Calculated properties

Within r²SCAN+rVV10, the (103) surface of RbSb in P212121 (remark: may be polar) is found to have a specific surface energy of 0.3 J m-2.
Within DFT (r2SCAN), the (1 1 1) surface plane of Al3Ni8Ti5 in Pm-3m (spin-unpolarized) is found to have a specific surface energy of 2.2 J m-2.
BaHfN2 in P4/nmm was studied in DFT (r2SCAN), where its crystal density equals 7.97 g/cm3, its E_hull (compound itself excluded from the hull) equals -115 meV atom⁻¹ and its cohesive energy equals 6.07 eV atom⁻¹.
Ga2Ti2N in C2/m was studied in DFT (r2SCAN), where its formation energy equals -1.0 eV atom⁻¹.
Within DFT (r2SCAN), the (10-11) surface plane of Zn2Mn6Nb6GeSi3 in P-6 is found to have a specific surface energy of 2.1 J m-2.
Within DFT (r2SCAN), Mo2SrO6 in Fm-3m is found to have a formation energy of -2.5 eV atom⁻¹.
Within r²SCAN+rVV10, AuSbF2 in P1 is found to have a total magnetic moment per atom of 0.0 Bohr magnetons per atom.
Sc3GdO6 in P21/c was studied in DFT (r2SCAN), where its E_hull (compound itself excluded from the hull) equals 30 meV atom⁻¹.
Within DFT (r2SCAN), Nb5Co3 in Cmmm is found to have an atomic volume of 15 A^3/atom.
Within r²SCANh, Ga2LiNaTe4 in I-4 is found to have a total magnetic moment per atom of 0.0 Bohr magnetons per atom.
Within r²SCAN+rVV10, GeV2S5 in R-3m (remark: the magnetic order is undecided) is found to have a largest site-resolved magnetic moment of 1.71 μB, a μ_0M_s of 0.31 T and a FM stabilisation energy against the most favourable competing order of 1 meV per magnetic atom.
Cu2KCl4F in P-1 was studied in DFT (r2SCAN), where its atomic volume equals 22 A^3/atom.
Within hybrid DFT (HSE06), Mn2Bi2O3Se2 in I4/mmm is found to have a total magnetic moment per atom of 0.0 Bohr magnetons per atom.
Within DFT (r2SCAN), the (01-12) surface plane of Al3MnHf2 in R-3m is found to have a specific surface energy of 2.1 J m-2.
Within r²SCAN+U, SrLa2CoO6 in Cmc21 is found to have a crystal density of 5.36 g/cm3 and an E_hull (compound itself excluded from the hull) of 62 meV atom⁻¹.
Al2Mn4B4PoO12 in I-42m was studied in r²SCAN+U, where its crystal density equals 4.25 g/cm3 and its E_hull (compound itself excluded from the hull) equals -12 meV atom⁻¹.
Within hybrid DFT (HSE06), RhVO4 in P43 is found to have a calculated minimum vertical gap between the valence and conduction bands of 1.68 eV.
α-MnMoO4-type chromium orthovanadate in C2/m was studied in r²SCAN+U, where its crystal density equals 3.93 g/cm3 and its E_hull (compound itself excluded from the hull) equals 12 meV atom⁻¹.
Within DFT (r2SCAN), MoAl2O5 in C2/m is found to have an atomic volume of 11 A^3/atom.
Ni5Na4O10 in P-1 was studied in hybrid DFT (HSE06), where its formation energy equals -1.3 eV atom⁻¹.
Within r²SCAN+rVV10, TaRuO5 in P21/c is found to have an atomic volume of 11 A^3/atom.
BiZn2RhO5 in Pmmm was studied in r²SCAN+rVV10, where its largest site-resolved magnetic moment equals 0.35 μB, its μ_0M_s equals 0.00 T, its magnitude of the spin polarisation of the Fermi-level density of states equals 0.00 % and its FM stabilisation energy against the most favourable competing order equals -8 meV per magnetic atom.
VNb9O25 in P-1 was studied in r²SCAN+rVV10, where its total magnetic moment per atom equals 0.0 Bohr magnetons per atom.
NiHf2Ge in P21/m was studied in DFT (r2SCAN), where its bulk modulus equals 153 GPa.
Within r²SCAN+U, CsFeO2 in C2/c is found to have a net magnetization per magnetic atom after relaxation of the spin directions of 0.00 μB.
Within r²SCAN+U+rVV10, Co2ClF3 in P-1 is found to have a formation energy of -2.0 eV atom⁻¹.
Cu3Bi2Cs3S6 in P2/c was studied in DFT (r2SCAN), where its total magnetic moment per atom equals 0.0 Bohr magnetons per atom.
Within DFT (r2SCAN), Ba2Sr3(BO3)3Cl in C2221 is found to have a G of 21 GPa and a Young's modulus (Y) of 58 GPa.
vanadium(IV) oxide (VO2) in Pbcn (u: 3.1, j: 0.47, bands: r2scan, kelvin: 600) was studied in r²SCAN+DMFT on the frontier bands at 600 K with U = 3.1 eV and J = 0.47 eV, where its instantaneous on-site magnetic moment along a single axis from dynamical mean-field theory applied to the frontier bands equals 1.03 μB.
Within r²SCAN+rVV10, CuSc2O6Te in Pca21 is found to have a crystal density of 5.32 g/cm3, an E_hull (compound itself excluded from the hull) of 117 meV atom⁻¹ and a cohesive energy of 5.59 eV atom⁻¹.
Within DFT (r2SCAN), Pt48B25N20 in P-4 is found to have a formation energy of -0.5 eV atom⁻¹.
Cd4AsPBr2 in I-42m was studied in r²SCAN+rVV10, where its crystal density equals 5.04 g/cm3, its E_hull (compound itself excluded from the hull) equals 55 meV atom⁻¹ and its cohesive energy equals 2.30 eV atom⁻¹.